First-principles data

Calculations on an ordered monolayer of the thiol C8H18S (R-SH → RS* + ½ H2, R = octyl) on pristine TiN(100) (3.2 × 10¹⁴ molecules/cm², 2 per cell) with BEEF-vdW on rev-vdW-DF2 geometries (remark: not checked against measurements) yield a ΔE_rxn per molecule (vs uncoated surface + gas, negative if favourable) of -1.40 eV and a work function of the surface without the monolayer of 3.15 eV.
With LAK on r²SCAN geometries, we obtain for a Zn atom (bonded to 4 O; 3.45 Å from the defect) at interstitial H (charge +1; as a hydroxyl; nearest metals Zn at 2.4 Å, Zn at 2.6 Å, Zn at 2.6 Å, Zn at 2.6 Å and Zn at 2.7 Å) in amorphous Ga-Zn oxide (Ga:Zn = 1:5) (remark: such values missed their lab check; a learned potential made the glass) a ⁶⁷Zn NMR quadrupolar coupling parameter C_Q of 36.2 MHz.
With LAK on r²SCAN geometries, we obtain for an O atom (neighbours Ga at 1.87 Å (which has 4 O), Ga at 1.87 Å (4 O), Ga at 1.89 Å (4 O); 2.83 Å from the defect) at an O vacancy holding one H (charge 0; as H on metal; the missing O was bonded to 3 Ga; nearest metals Ga at 1.7 Å, Ga at 1.8 Å, Ga at 2.0 Å, Ga at 3.2 Å and Ga at 3.5 Å) in amorphous Ga-Zn-O with Ga:Zn = 5:1 (remark: a learned potential made the glass; this form is never the stable one in HSE06) a Ns↑ − Ns↓ in the atom's PAW sphere of 0.008 electrons and a p component of the local spin magnetization in the PAW sphere of 0.039 electrons.
Calculations on the gas-phase dissociative ionization e⁻ + Ta(NtBu)(NH2)3 → Ta(NtBu)(NH2)2 + NH2⁺ + 2 e⁻ with PBE0-D3(BJ)//ωB97X-D3(BJ) (remark: not checked against measurements) yield an Eth (thermochemical, 0 K) of 15.43 eV.
With rev-vdW-DF2//r²SCAN+rVV10, we obtain for F2 precursor or reactant on a dried a-SiO2 film surface with strained, exposed Si and 1.4 free OH/nm² (molecular adsorption, coverage 0.69 nm⁻²) (remark: the same calculation in r2SCAN+rVV10 missed its lab check; one small patch, and a learned potential made the glass; the surface is metastable, as it has a lower form; at best metastable, as a reacted form is lower in r2SCAN+rVV10) an adsorption energy (negative if bound) of -0.21 eV.
With transition-state theory on r²SCAN-D4//PBE0-D3(BJ), we obtain for the gas-phase reaction IrF3 + H2 → IrHF2 + HF (remark: not checked against measurements; oxidative addition wasn't searched) a log10(k′/s⁻¹), with k′ the pseudo-first-order rate constant at 100 Pa co-reactant and 200 °C of 3.3, a log10(k′/s⁻¹), with k′ the pseudo-first-order rate constant at 100 Pa co-reactant and 300 °C of 3.4 and a log10(k′/s⁻¹), with k′ the pseudo-first-order rate constant at 100 Pa co-reactant and 400 °C of 3.5.
With HSE06 ΔSCF, we obtain for a Si atom (bonded to 3 O at 1.62 to 1.71 Å and 1 Hf at 2.99 Å; 1.3 Å from the defect's centre; 0.4 Å into the amorphous SiO2 from the interface) at an O vacancy (charge 0; 0.3 Å into the orthorhombic Hf0.5Zr0.5O2 from the interface) in a stack of orthorhombic Hf0.5Zr0.5O2(100)/amorphous SiO2 stack (remark: atoms' shifts narrowly missed their lab check; one small model of the interface; the alloy is an ordered stand-in; the frozen core made Si's shifts 12% too large in test molecules) a core-level shift (CLS) of Si 2p from its mean binding energy inside the pristine (defect-free) amorphous SiO2 of -1.85 eV.
Calculations on the reaction AlBr2I* → AlBr2* + I* on Al/Sc-terminated Al3Sc(111) with harmonic transition-state theory on r²SCAN+rVV10//rev-vdW-DF2 (remark: the same calculation in rev-vdW-DF2 missed its lab check on barriers; the saddle has no imaginary mode on a rigid slab) yield a 200 °C forward rate constant, log10(k/s⁻¹) of 11.2, a 300 °C forward rate constant, log10(k/s⁻¹) of 11.4, a 400 °C forward rate constant, log10(k/s⁻¹) of 11.5, a log10 of the reverse rate coefficient in s⁻¹ per surface site at 300 °C, for unit coverages of the reacting species of 9.8 and a log10 of the reactive sticking coefficient at 300 °C of 0.0.
Calculations on one H2O molecule in 7 at.% F-doped silica glass (SiOF) modeled as Si36F8O68 (saddle point at a single cell's diffusion bottleneck, in an Si11O11 ring, centered 1.96 Å from the closest atom of the guest-free glass, closest contact d(H–O) = 2.30 Å) with r²SCAN+rVV10 (remark: the glass is a bond-switching model) yield a highest harmonic vibrational wavenumber of the guest in the rigid glass of 3850 1/cm, a 2nd largest harmonic wavenumber of the guest species with the host immobilized of 3750 1/cm, a 3rd highest harmonic frequency from the guest-only partial Hessian of 1600 1/cm, a harmonic wavenumber ν̃ of the 4th highest guest mode in a rigid glass matrix of 500 1/cm, a harmonic wavenumber ν̃ of the 5th highest guest mode in a rigid glass matrix of 460 1/cm and a harmonic wavenumber ν̃ of the 6th highest guest mode in a rigid glass matrix of 250 1/cm.
With B2GP-PLYP-D3(BJ)//ωB97X-D3(BJ), we obtain for the Ba⁺ + S + 2e⁻ channel of gas-phase BaS electron ionization (remark: not checked against measurements) an Eth (thermochemical, 0 K) of 9.55 eV.
With transition-state theory on rev-vdW-DF2//r²SCAN+rVV10, we obtain for the reaction InCp → C5H4In* + H* (by C-H scission; InCp = (cyclopentadienyl)indium) on bare Mo(110) (1.12 nm² cell, gas at 10 Pa) (remark: this method missed its lab check on sticking probabilities; a higher saddle may lie on the way; the adsorbed molecule has a nearly broken bond; with estimated vibrations) an Arrhenius activation energy of the reaction from the adsorbed state at 250 °C of 0.25 eV and a common logarithm of the forward reaction rate coefficient (per second, from the adsorbed state) at 250 °C of 10.7.
With BEEF-vdW on rescaled rev-vdW-DF2 geometries, we obtain for Cu in place of one Ir atom 2.2 Å below the Ir(111) surface (remark: the same calculation in rev-vdW-DF2 missed its lab check on pure metals) a ΔE_sub (Cu from Cu(s), Ir to Ir(s)) of 0.33 eV and a segregation energy ΔE_seg referenced to a like site 4.4 Å beneath the surface (negative values favour this site) of -0.30 eV.